First-principles data

GFN1-xTB (tight binding) run on Ga3AlAs4 (space group Amm2), at 2 GPa finished: volume = 22.7 Å³ per atom
GGA-PBE run on Pb2Ti2P3Cl3 (space group P-6m2) finished: volume = 21.3 Å³ per atom
GFN1-xTB (tight binding) run on SiGe (space group Ama2, no. 40) finished: volume = 23.1 Å³ per atom
rev-vdW-DF2 run on Pt2TaTe6 (space group C2/m, no. 12), 1.5 GPa finished: volume = 25.8 Å³ per atom